Simulation summary

1. Hg3In2Se6 [R3]: HSE06 hybrid DFT ΔEf -0.47 eV per atom
2. Y4AlN3 [P63/mmc]: r2SCAN+rVV10 ΔEf -1.57 eV per atom